Computed values

We ran r2SCAN on a (010) slab of AlIn4P2Sb3 (space group Cm, no. 8) (8.7 Å thin film) and found that its γ_surf is 0.50 J m-2.

We ran PET-OMAD-S (machine-learned potential) on a (100) slab of InIr (space group C2/m, no. 12) (12.0 Å thin film) and found that its γ_surf is 1.66 J m-2.

We ran r2SCAN on InPd2Ti (space group P6_3/mmc, no. 194) and found that its volume is 17.3 A^3/atom.

When neutral B at an interstitial site (B_i) in Al3CoHf2 (space group P6_3/mmc, no. 194) (relative to the pure elements, supercell of 36 atoms) is calculated with HSE06 (remark: doubtful: it includes the strain energy of another functional's geometry), the formation energy E_f is 1.59 eV.

We ran TASK on a (110) slab of Pd2La2O5 (space group P4_2/m, no. 84) (9.4 Å thin film) and found that its E_vac − E_VBM is 2.85 eV.

When neutral Li at an interstitial site (Li_i) in GaScY6N8 (space group P2/m, no. 10) (relative to the pure elements, supercell of 32 atoms) is calculated with SevenNet-l3i5 (machine-learned potential), the formation energy E_f is 0.25 eV.

We ran v2-sregTM on a (100) slab of Al3Ir (space group P4_2/mnm, no. 136) (16.3 Å thin film) and found that its electron work function is 4.57 eV.

We ran r2SCAN+SOC on substitutional Sr on the K site (Sr_K) in orthorhombic perovskite NbKO3 (1 in every 6 substituted) and found that its ΔE_sub is -2.33 eV.

We ran HSE06 on a (10-11) slab of Ta2N (space group P-31m, no. 162) (6.7 Å thin film) and found that its calculated Eg is 0.00 eV. In experiments on bulk Ta2N (hexagonal, P63/mmc), the band gap is 0 eV (metallic, no gap).

We ran MS0 on substitutional Ca on the Mo site (Ca_Mo) in MoAs2 (space group C2/m, no. 12) (dopant: Ca, 8.33%) and found that its N(E) within ~0.4 eV of EF is 0.364 states/eV per atom.

We ran PBEsol on substitutional Hg on the In site (Hg_In) in GaInP2 (space group R-3m, no. 166) (1 in every 8 substituted) (remark: doubtful: the moment doesn't fit the electron count, so bands are partly filled on this k-mesh) and found that its net spin magnetization integrated over the cell is 0.554 μB and its maximum local spin moment is 0.050 μB.

When CuSrBaSi2O7 (space group P2_1, no. 4) is calculated with LDA (remark: doubtful: it includes the strain energy of another functional's geometry), the enthalpy of mixing ΔH_mix from the P-421m end members Ba2CuSi2O7 and Sr2CuSi2O7 is -4.514 meV per atom.

When a (110) slab of PtNi2F8 (space group C2/m, no. 12) (10.8 Å thin film) is calculated with PET-OMat-S (machine-learned potential) (remark: not the ground state), the γ_surf is 0.97 J m-2.

We ran SevenNet-0 (machine-learned potential) on SrTeH2F4 (space group P-1, no. 2) (remark: doubtful) and found that its incompressibility is 27 GPa.

When a (101) slab of FeTa5 (space group P4/mmm, no. 123) (12.1 Å thin film) is calculated with PBEsol, the γ_surf is 2.87 J m-2.

When a neutral Sn-site vacancy (V_Sn) in Sn2Mg6Ba (space group P4/mmm, no. 123) (cell size N_atoms = 36) is calculated with HSE06, the N(E) within ~0.4 eV of EF is 0.299 states/eV per atom.